Computed values

HSE06 predicts that CsHgF (cesium mercury fluoride) [P4/nmm] (remark: doubtful: it relaxed to a cell whose proportions differ from the given one's by over 8%) has a calculated band gap of 2.78 eV.
HSE06 gives lithium oxide (Li2O) [Fm-3m] (-4.5% biaxial strain parallel to (110), zero out-of-plane strain) a calculated band gap of 6.74 eV. In the lab, unstrained Li2O (Fm-3m) shows a band gap of 8.0 eV (single crystal).
HSE06 gives ZnAu [R-3m] (2 + 2 superlattice) a calculated band gap of 0.00 eV. In experiments on ZnAu (CsCl type, Pm-3m), the band gap is 0 eV (a metal, no gap).
r2SCAN0 predicts that WAlSe4 (tungsten aluminum selenide) [C2/m] (remark: doubtful) has a calculated band gap of 0.66 eV.